crystal  system  method  remark  result
reaction Ru(acac)* → Ru(CH3C(O)CHC(CH2)O)* + H* on Ru(10-11)  acac: acetylacetonate  optB88-vdW//rev-vdW-DF2  the same calculation in rev-vdW-DF2 missed its lab check; close to its periodic image, so may depend on the cell's size; the barrier may be too low, as DFT didn't follow the whole path  transition-state energy relative to the adsorbed reactant 0.45 eV
initially bare Al(111), after adsorbing 29.0 O per nm²  reaction 1/2 O2(g) → O(surface), 0.83 nm² cell  rev-vdW-DF2//r2SCAN+rVV10  r2SCAN+rVV10 missed its lab check; a rebuilt layer, which a real surface needn't reach  coverage-averaged reaction energy, 0 → this coverage -5.06 eV; mean differential reaction energy over the coverage step from 21.8 per nm² to this coverage -5.42 eV
amorphous InGaZnO₄ cooled from the melt at 270 K/ps  O vacancy (charge +1; the missing O was bonded to 2 In, 1 Ga and 1 Zn; nearest metals Ga at 1.9 Å, Zn at 2.0 Å, In at 2.2 Å, In at 2.3 Å and Ga at 3.7 Å)  DFT-r2SCAN  not checked against measurements; a learned potential made the glass; it may ionize in a larger cell; this form is never the stable one in HSE06  RMS field spread σ_B of the whole In, Ga and H EPR hyperfine pattern about its center of gravity 179.5 mT; standard deviation σ of the entire In, Ga and H hyperfine pattern in ESR after removing the nucleus with the largest contribution 99.3 mT; spin participation ratio (as a fraction of a cell of about 170 atoms) 0.178
gaseous GeMe3(O2CH)⁺  doublet, cation of: (formato)trimethylgermane  ωB97X-D3(BJ)  -  highest Hirshfeld spin density on any one methyl ligand 0.75; Hirshfeld spin population on the formato ligand 0.03
cleavage of the SiFBr–H bond in gas-phase SiHFBr  -  CCSD(T)//ωB97X-D3(BJ)  not checked against measurements  BDE(0 K) 1.88 eV
wz-AlN:Zn,Hf with 16.7% Zn and 16.7% Hf as percentages of all cation sites  (0001) film at +2% biaxial strain, one quasi-random Al32Zn8Hf8N48 cell  DFT-r2SCAN  the same calculation in r2SCAN+rVV10 missed its lab check  k_t² 20.1 %
β-phase Si₃N₄(0001) with surface group densities of 6.0 nm⁻² (NH₂) and 6.0 nm⁻² (NH)  reaction N-H* + SiMe3Cl → N-SiMe3* + HCl (first ligand exchange), 1.50 nm² cell  RPBE//r2SCAN+rVV10  r2SCAN+rVV10 missed its lab check on barriers  ΔE‡ (from the adsorbed state) 1.66 eV; saddle-point energy relative to the separated reactants 1.83 eV; reverse barrier from an intermediate 0.38 eV; overall kinetic barrier for reaction and desorption (largest cumulative climb between any state and a later one) 1.83 eV
e + BeCl → Be+ + Cl- + e (ion-pair production, gas phase)  -  ωB97M-V//ωB97X-D3(BJ)  not checked against measurements  thermochemical onset at 0 K 9.30 eV